Calculated properties

* Ni-site Ti at the commensurate NiAl(110)/TaN(0001) heterointerface, with TaN in the WC structure type and Ta-terminated, 1.51 nm² of interface per solute atom, surface cell ratio 13:20, relative rotation 16.1°, residual TaN strain 1.5% / -0.6%: RPBE (remark: not checked against measurements; an idealized interface, with no sites tried inside the TaN) segregation energy from a substitutional site in bulk NiAl (negative if bound) (most stable site) -1.05 eV
* Mn on Ni sites at the coincidence-matched interface of bilayer graphene with NiAl(110), solute substituted into the most highly compressed Ni site, one per 1.04 nm², 9:20 surface cells matched, rotation angle 30°, graphene strains 0.8% and -1.2%: r2SCAN+rVV10 (remark: not checked against measurements; an idealized interface, with no sites tried inside the graphene) segregation energy from a substitutional site in bulk NiAl (negative if bound) -0.20 eV
* substitutional W on the Ni sublattice at the NiAl(110)/bcc Ta(110) coincidence interface, Ni-site substitution (most open site), one solute atom every 0.70 nm², 2:3 lattice match of surface cells, rotated 0°, Ta under 0.1% and 0.1% strain: r2SCAN (remark: not checked against measurements; an idealized interface, with no sites tried inside the Ta) segregation energy from a substitutional site in bulk NiAl (negative if bound) -0.86 eV